DFT results

Formula & Symmetry & Functional & Remark & Formation energy [eV/atom] \\
\hline
In2Ni2Te & P-6m2 & PET-OMat-S (machine-learned potential) & - & 0.0 \\
Rh3Ru & I4/mmm & HSE06 & - & 0.0 \\
magnesium gallate (MgGa2O4) & Cmcm & r2SCAN & - & -2.3 \\
zinc hexafluorotitanate (ZnTiF6) & Fm-3m & MS1 & - & -3.0 \\
IIn3O4 & P4/mmm & LDA & - & -1.5 \\
HgPbSe & P3m1 & PBEsol & - & -0.2 \\
ordered HgSe0.75Te0.25 & Amm2 & r²SCAN+D3(BJ)-ATM & - & -0.2 \\
Ag3Au3Zn4 & C2/m & optB88-vdW & doubtful: it includes the strain energy of another functional's geometry & -0.1 \\